formula; symmetry; system; theory; remark; result
180° wall between polar domains on the (10-10) plane of wurtzite Al0.574Mg0.213Zr0.213N; -; the zigzag inversion boundary IDB*, one random arrangement of 216 sites; HSE06 on r2SCAN+rVV10 geometries; "not checked against measurements; the path didn't fully converge"; average domain wall migration barrier per unit area for a one-step advance of a flat wall 223 mJ/m²
a-InGaZnO4 (cooling rate 270 K/ps); -; "H atom (of a hydroxyl; nearest O at 0.968 and 2.73 Å; its O has Ga at 1.93 Å (which has 4 O), Zn at 2.00 Å (4 O), Ga at 2.29 Å (5 O)) at interstitial H (charge +1; as a hydroxyl; nearest metals Ga at 2.5 Å, Zn at 2.5 Å, Ga at 2.7 Å, Ga at 3.4 Å and In at 3.4 Å)"; r2SCAN; "such values missed their lab check, which had only other elements; a learned potential made the glass"; "²H C_Q 0.296 MHz; quadrupolar asymmetry parameter ηQ 0.03"
H-terminated Si(100)-(2×1), one H per surface dimer atom; -; "reaction HfCpCl3 → Hf(C5H5)Cl2* + Cl* (opening one of the surface's Si-Si bonds; HfCpCl3 = trichloro(cyclopentadienyl)hafnium), 1.18 nm² cell"; ωB97M-V//r2SCAN+rVV10; not checked against measurements; energy of the adsorbed products relative to the separated reactants 0.32 eV
MgO; Fm-3m; Sb on Mg's site, charge +1; r2SCAN; -; diagonal element of the isotropic on-site force-constant matrix of Sb 18.3 eV/Å²